First-principles data

| Compound | Symmetry | Case | Theory | Longitudinal wave speed c_L in a polycrystal [km/s] | S-wave velocity of the polycrystalline material [km/s] | θ_D from the mean sound velocity [K] | measured |
|---|---|---|---|---|---|---|---|
| germanium-I | - | at 1.5 GPa | PBE+rVV10L | 4.977 | 2.934 | 338.5 | Ge (Fd-3m) at ambient pressure: longitudinal speed of sound 5400 m/s, transverse speed of sound 3.1 km/s (293 K), Debye temperature 374 K |
| metallic silver | Fm-3m | - | GFN1-xTB (tight binding) | 3.911 | 1.581 | 200.1 | longitudinal speed of sound 3640 m/s (fcc, 293 K), transverse speed of sound 1600 m/s, Debye temperature 225 K (fcc) |
| CaNi2 intermetallic | Fd-3m | on the lattice of CaPd2 | PET-OMat-S (machine-learned potential) | 3.138 | 2.160 | 260.9 | - |
| pyrochlore lutetium hafnate | - | - | PBEsol | 5.624 | 3.144 | 448.9 | - |